freestanding (110)-oriented ZrO$_2$ thin film 8 cation layers thick, cut from the ferroelectric orthorhombic Pca2_1 phase, polar direction c, strained -1.5% along both in-plane directions, no surface passivation by r2SCAN+rVV10 (remark: not checked against measurements) => polar displacement in the middle of the film as a fraction of the bulk value, along the bulk displacement direction 95 %, magnitude of the lateral cation–anion polar displacement at the film's mid-thickness 0.291 Å, abs. OOP polar displacement, cations vs. anions, film center 0.000 Å
freestanding (010)-oriented Hf$_{0.5}$Zr$_{0.5}$O$_2$ thin film 6 cation layers thick, cut from the ferroelectric orthorhombic Pca2_1 phase, unpassivated surfaces, 2×1 in-plane supercell, polar direction c, Hf and Zr ordered in alternate layers by r2SCAN+rVV10 (remark: not checked against measurements) => polar displacement in the middle of the film as a fraction of the bulk value, along the bulk displacement direction 85 %, magnitude of the lateral cation–anion polar displacement at the film's mid-thickness 0.251 Å, abs. OOP polar displacement, cations vs. anions, film center 0.000 Å
freestanding (001)-oriented HfO$_2$ thin film 4 cation layers thick, cut from the ferroelectric orthorhombic Pca2_1 phase, c-axis polarization, per 26 Å² cell: 1 extra OH⁻ on the positive side, 1 extra H⁺ on the negative side by r2SCAN+rVV10 (remark: not checked against measurements) => polar displacement in the middle of the film as a fraction of the bulk value, along the bulk displacement direction 112 %, magnitude of the lateral cation–anion polar displacement at the film's mid-thickness 0.027 Å, relative cation–anion displacement at the centre of the film (positive for cations shifted towards the positive surface) 0.322 Å